Simulation summary

one In atom on an unsupported 1H-MoS2 monolayer in which a single Mo is replaced with Re | rev-vdW-DF2 on r2SCAN+rVV10 geometries (remark: the same calculation in r2SCAN+rVV10 missed its lab check) | binding strength at the deepest site, measured from the isolated atom (positive if bound) 1.63 eV | penetration transition-state energy vs. free atom 4.34 eV | energy of the lowest-energy site referenced to the adatom on the pristine sheet -0.36 eV | energy relative to an adatom on the pristine sheet at the transition state for passing through 5.61 eV
one V atom on free-standing monolayer h-BN with a six-atom hole (one ring) | RPBE on r2SCAN+rVV10 geometries (remark: the same calculation in r2SCAN+rVV10 missed its lab check) | binding strength at the deepest site, measured from the isolated atom (positive if bound) 5.57 eV | energy of the lowest-energy site referenced to the adatom on the pristine sheet -5.29 eV
lone gold atom on a free-standing one-layer 1T-SnS2 membrane with one missing S atom in the top face | HSE06+rVV10 on r2SCAN+rVV10 geometries (remark: the same calculation in r2SCAN+rVV10 missed its lab check) | binding strength at the deepest site, measured from the isolated atom (positive if bound) 2.86 eV | penetration transition-state energy vs. free atom -1.45 eV | energy of the lowest-energy site referenced to the adatom on the pristine sheet -1.19 eV | energy relative to an adatom on the pristine sheet at the transition state for passing through 0.22 eV
cubic Cu [Fm-3m], S_Cu–S_Cu defect pair, 108-site supercell | RPBE on rescaled r2SCAN geometries (remark: the same calculation in r2SCAN missed its lab check on indium's pairs in Cu and Ag; the two sharing one site, which wasn't tried, may be lower; the interaction reaches far, so further shells and periodic images may matter) | binding energy Eb in the most energetically favorable arrangement identified (positive values indicate attraction) 0.332 eV
Al adatom on a free-standing 1H-WS2 monolayer with a nearest-neighbour S divacancy in the top layer | r2SCAN+rVV10 (remark: this method missed its lab check) | binding strength at the deepest site, measured from the isolated atom (positive if bound) 2.64 eV | penetration transition-state energy vs. free atom 0.62 eV | most favourable site energy per Al atom relative to bulk Al 1.10 eV | saddle-point energy for Al permeation through the sheet, relative to bulk Al 4.35 eV | energy of the lowest-energy site referenced to the adatom on the pristine sheet -1.55 eV | energy relative to an adatom on the pristine sheet at the transition state for passing through 1.70 eV
one Sr atom on free-standing monolayer 1T-SnS2 with two S vacancies, one in each face and as close as they can be | rev-vdW-DF2 on r2SCAN+rVV10 geometries (remark: the same calculation in r2SCAN+rVV10 missed its lab check) | binding strength at the deepest site, measured from the isolated atom (positive if bound) 4.77 eV | energy of the lowest-energy site referenced to the adatom on the pristine sheet -1.04 eV
Sb/1H-WS2 monolayer with one upper-face S monovacancy (one Sb atom, no substrate) | RPBE on r2SCAN+rVV10 geometries (remark: the same calculation in r2SCAN+rVV10 missed its lab check) | binding strength at the deepest site, measured from the isolated atom (positive if bound) 2.07 eV | penetration transition-state energy vs. free atom 5.80 eV | energy of the lowest-energy site referenced to the adatom on the pristine sheet -2.17 eV | energy relative to an adatom on the pristine sheet at the transition state for passing through 5.71 eV
Sn adatom on freestanding h-BN (monolayer) with a four-atom pore, made by removing one N and its three neighbours, with each of the 6 rim atoms capped by a single H | RPBE on r2SCAN+rVV10 geometries (remark: the same calculation in r2SCAN+rVV10 missed its lab check) | binding strength at the deepest site, measured from the isolated atom (positive if bound) 0.22 eV | penetration transition-state energy vs. free atom 1.81 eV | energy of the lowest-energy site referenced to the adatom on the pristine sheet -0.17 eV | energy relative to an adatom on the pristine sheet at the transition state for passing through 1.85 eV